First-principles data

Q: What does r2SCAN give for Mg1 O6 Ta2 (space group P-31m)?
A: The energy of formation is -3.05 eV/atom.

Q: What does r²SCAN+rVV10 give for the (10-10) surface of LiSnP (space group P63mc)?
A: The surface energy is 0.72 J/m2.

Task: estimate the LDA result for Ag35 La1 (space group P-6m2).
Answer: bulk modulus 130 GPa

Q: What does r2SCAN give for Sn3 Zn1 Zr5 (space group Cmcm)?
A: The bulk modulus is 106 GPa.

Q: What does HSE06 give for K1 Li1 Mg1 Si1 Te4 (space group I-4)?
A: The volume is 32.7 Å³/atom.

Q: What does r2SCAN give for Al11 Ga12 N24 Re1 (space group R3)?
A: The shear modulus is 112 GPa and the Young's modulus is 284 GPa.

Q: What does r²SCAN+rVV10 give for Mo10 Nb4 P7 S14 (space group P-6)?
A: The calculated band gap is 0.00 eV.

Task: estimate the r²SCAN+U result for Cu16 La7 O32 Pb1 (space group P1).
Answer: shear modulus 53 GPa and Young's modulus 144 GPa

Q: What does r2SCAN give for Ge1 Si3 Ta1 Ti1 (space group C2)?
A: The bulk modulus is 163 GPa.

Task: estimate the r2SCAN result for the Al3 Er1 Ir2 (10-11) surface (space group P6/mmm).
Answer: surface energy 1.72 J/m2

Q: What does r2SCAN give for CsGa3Th3Te3 (space group P-31m)?
A: The net moment is 0.00 μB/atom.

Task: estimate the r²SCAN+rVV10 result for spinel CdAl₂S₄.
Answer: energy of formation -1.16 eV/atom

Task: estimate the r²SCAN+U result for Mo3 O8 (space group P2₁/m).
Answer: density 4.83 g/cm³ and energy above competing phases 23 meV/atom

Q: What does r2SCAN give for Ga1 Mo4 Nb2 Sb1 (space group Pmmm)?
A: The volume is 16.4 Å³/atom.

Q: What does DD-r²SCANH with spin-orbit coupling give for pyrochlore Y₂Ti₂O₇ (space group Fd-3m)?
A: The excess of the least direct gap over the band gap by DD-r2SCANH is 0.00 eV.

Task: estimate the r2SCAN result for As1 Se2 Si1 Zr2 (space group Pmmm).
Answer: density 5.99 g/cm³, energy above competing phases 182 meV/atom, cohesive energy 5.05 eV/atom and states at Fermi level 0.34 per eV per atom

Task: estimate the HSE06+D3 result for ordered Ga₀.₅Al₀.₅As (space group R3m).
Answer: energy of formation -0.48 eV/atom

Q: What does r2SCAN give for Cd11 Li18 S38 Sn10 (space group P1)?
A: The energy of formation is -0.96 eV/atom.

Q: What does r2SCAN give for the Ga2 P4 Si1 Zn1 (110) surface (space group I-42m)?
A: The surface energy is 0.95 J/m2.

Task: estimate the r2SCAN result for Sr5In3 (space group I4/mcm).
Answer: bulk modulus 24 GPa

Q: What does HSE06 give for cubic double perovskite Ba₂YNbO₆?
A: The energy of formation is -3.21 eV/atom.

Task: estimate the r2SCAN result for Ag2B4O7 (space group P31m) (no spin).
Answer: energy of formation -1.94 eV/atom

Q: What does r2SCAN give for Ca3Pt2 (space group C2/m)?
A: The net moment is 0.00 μB/atom.

Task: estimate the r2SCAN result for Au1 In4 Na1 (space group Cmcm).
Answer: energy of formation -0.27 eV/atom

Q: What does r2SCAN give for the Fe2 Ge1 Nb2 Si1 (010) surface (space group Pmc2₁)?
A: The surface energy is 2.31 J/m2.

Task: estimate the r2SCAN result for the (010) surface of SrLaAlO4 (space group Cmcm).
Answer: ionization energy 4.15 eV

Task: estimate the PBEsol result for Co1 Se1 (space group R3m).
Answer: bulk modulus 134 GPa

Task: estimate the r2SCAN result for Li2 N5 Ti4 (space group P-3m1).
Answer: density 3.90 g/cm³, energy above competing phases 26 meV/atom, cohesive energy 5.78 eV/atom and states at Fermi level 0.33 per eV per atom

Task: estimate the r2SCAN result for Ce2 O4 Sr1 (space group R-3m).
Answer: largest atomic moment 0.89 μB, magnetisation 0.00 T and lead of parallel spins over the best other order -3 meV per magnetic atom

Q: What does r2SCAN give for Bi1 Nb2 Se1 Ta2 (space group Pmma)?
A: The bulk modulus is 55 GPa.

Task: estimate the r²SCAN+D4 result for F4 Ta1 (space group I4/mmm).
Answer: volume 13.3 Å³/atom

Q: What does r2SCAN give for O15 Pb5 Ti3 Zr2 (space group Pmm2)?
A: The density is 7.76 g/cm³, the energy above competing phases is 27 meV/atom and the cohesive energy is 5.88 eV/atom.